DFT results

BiAg2F8 in #12 was studied in OFR2 (remark: doubtful: it includes the strain energy of another functional's geometry), where its formation energy per atom equals -1.50 eV/atom. SnZnCs2TeSe3 in #8 was studied in r2SCAN, where its formation energy per atom equals -0.94 eV/atom. Within HSE06, Co2SnSeS2 in #12 (remark: doubtful: it includes the strain energy of another functional's geometry) is found to have a formation energy per atom of -0.32 eV/atom. In the lab, Zn3Au (Pm-3n) shows a formation enthalpy of -93.8 kJ/mol (298 K). Within SCAN+rVV10, Zn3Au in #25 is found to have a formation energy per atom of -0.16 eV/atom. Rb2GeCl4 in #12 was studied in WC, where its formation energy per atom equals -1.63 eV/atom. Within r2SCAN, HfZrTaTe6 in Cm (remark: doubtful: it includes the strain energy of another functional's geometry) is found to have a formation energy per atom of -0.79 eV/atom. GeAs2Te4 in #160 (R3m order with 30% unlike pairs) was studied in vdW-DF2 (remark: doubtful: it includes the strain energy of another functional's geometry), where its formation energy per atom equals 0.17 eV/atom. Within PBEsol, Ir2Mg4YSr in #38 is found to have a formation energy per atom of -0.32 eV/atom. Within AM05, ZnAuPtPd2 in #63 (remark: doubtful: it includes the strain energy of another functional's geometry) is found to have a formation energy per atom of -0.24 eV/atom. Li7Au2 in P-31m was studied in r2SCAN, where its formation energy per atom equals -0.26 eV/atom. CrCaF6 in #148 was studied in r²SCAN-L (remark: doubtful: it includes the strain energy of another functional's geometry), where its formation energy per atom equals -3.15 eV/atom. Within PBEsol, In2Au2Fe in #164 is found to have a formation energy per atom of 0.07 eV/atom.